- gaseous Ir(chd), name: (1,3-cyclohexadiene)iridium: ωB97M-V//ωB97X-D3(BJ) E(cation, optimized) − E(cation, neutral geometry) -0.20 eV, ΔE_relax (anion, neutral geometry → anion geometry) -0.18 eV